Within r2SCAN, epsilon-OTi is found to have a Ti–O nearest-neighbor distance of 1.96 angstrom.

Within HSE06, a (112̄0) slab of Ag₃AsSe₃ (space group R3c) (Se-terminated, with half a plane of As and Ag beneath, from the bulk band edges) is found to have a valence band maximum below the vacuum level of 5.09 eV.

Within HSE06, a (0001) slab of Au₃CuTe₂ (space group R3̄m) (terminated by half a plane of Cu, with Te beneath, from the bulk band edges) is found to have an EA of 3.85 eV.

Within r2SCAN, the Ge–Lu antisite pair in Ge₄Lu₆O₁₇ (space group P2/c) (charge: 0) is found to have a formation energy of a close antisite pair of 2.91 eV.